Calculations on the V(N)-Sc(Al) complex in 2H-aluminum nitride (charge -1, spin 1, about Cs symmetry, nucleus: Al with 4 N at 1.89 to 1.90 Å, 4.84 Å from the atom with the most spin) with HSE06 (remark: the isotropic part lacks core polarization) yield a ²⁷Al isotropic hyperfine coupling constant of 7.96 MHz and a ²⁷Al anisotropic hyperfine constant b (A∥ = a + 2b) of 0.71 MHz.

With HSE06, we obtain for the Hf(Al)-Ga(Al) complex in θ-aluminum oxide (C2/m) (charge 0, spin 1/2, on the Al site with 4 O at a mean 1.77 Å and the Al site with 6 O at a mean 1.93 Å, about C1 symmetry, nucleus: Al with 6 O at 1.83 to 2.00 Å, 3.06 Å from the atom with the most spin) (remark: this charge is never the stable one; the isotropic part lacks core polarization) a ²⁷Al isotropic hyperfine coupling constant of 49.3 MHz and a ²⁷Al anisotropic hyperfine constant b (A∥ = a + 2b) of 1.51 MHz.